DFT results

Calculations on interstitial Ru in zinc-blende AlAs (F-43m) with DD-RSH-CAM yield a dNN(Ru–Al) at q = +2 of 2.58 angstrom, a dNN(Ru–Al) at q = +1 of 2.54 angstrom and a dNN(Ru–Al) at q = 0 of 2.50 angstrom. Calculations on a ruthenium interstitial defect in cubic AlP with DD-RSH-CAM yield a dNN(Ru–Al) at q = +2 of 2.53 angstrom, a dNN(Ru–Al) at q = +1 of 2.49 angstrom and a dNN(Ru–Al) at q = 0 of 2.46 angstrom.